- orthorhombic MoO₁₂W₃ (Pmm2), Ta-on-W substitution (TaW) (site 2 of 2), 1 in 6: GGA-PBEsol lattice constant a 5.332 Å, unit-cell parameter b 10.65 Å, c 3.956 Å, ⟨d⟩ from the doped site to its 5 NNs 1.934 Å, ΔV/V (per-atom volumes) 1.033 %
- hexagonal close-packed rhodium metal: GGA-PBEsol lattice constant a 2.691 Å, c 4.333 Å, ρ_calc 12.58 g/cc, avg. NN distance rNN 2.666 Å, shortest interatomic distance 2.666 Å; vs lab value: Rh (Fm-3m): density = 12.41 g/cm³ (wrought metal)
- (101)-oriented tetragonal Cu₂S₂Sr surface (I4/mmm), 10.7 Å film: r2SCAN0 theoretical lowest direct band-gap energy E_dir 2.642 eV
- triclinic GeO₇ScSiY (P1): GW (G0W0@PBEsol) theoretical Eg 6.72 eV
- Br₅I₃Pb₂Sn₂, free-standing 2D crystal: GGA-PBEsol (remark: doubtful: the cells may differ in a second way, such as a distortion that only some of them made, so their differences needn't come from the stated change) ΔE_mix vs. isostructural 2D PbSnBr₄ and 2D PbSnI₄ 3.086 meV per atom
- rhombohedral Sc₂SeTe₂ (R3̄m), free-standing 2D crystal, 1 layer: optB88-vdW (remark: doubtful: it includes the strain energy of another functional's geometry) E_f -1.38 eV atom⁻¹
- WMoS2Te2 (Cm), sheet, 3 layers: LDA (remark: doubtful) ionization potential 5.14 eV
- trigonal In₃NPSb (P3m1), neutral P on the Sb site (PSb), 24-atom cell: GGA-PBEsol average outward breathing displacement of the defect's nearest neighbours -0.199 Å, greatest distance moved by any host atom 0.345 Å